{"compound": "LaMnIn₄", "space_group": "Pmma, no. 51", "method": "DFT (r2SCAN)", "Mn–In nearest-neighbor distance [Å]": 2.67, "La–Mn nearest-neighbor distance [Å]": 3.19}
{"compound": "CaSb", "space_group": "P6₃/mmc, no. 194", "method": "r2SCAN+rVV10", "first-neighbor distance r(Sb–Sb) [Å]": 3.16, "Ca–Sb nearest-neighbor distance [Å]": 3.21}
{"compound": "Sc₂TiNi₂", "space_group": "P4/mbm, no. 127", "method": "DFT (r2SCAN)", "first-neighbor distance r(Ni–Ni) [Å]": 2.33, "Ti–Ni nearest-neighbor distance [Å]": 2.45, "Sc–Ni nearest-neighbor distance [Å]": 2.73}
{"compound": "Sr5Zn3", "space_group": "I4/mcm", "method": "DFT (r2SCAN)", "first-neighbor distance r(Zn–Zn) [Å]": 2.46, "Sr–Zn nearest-neighbor distance [Å]": 3.34}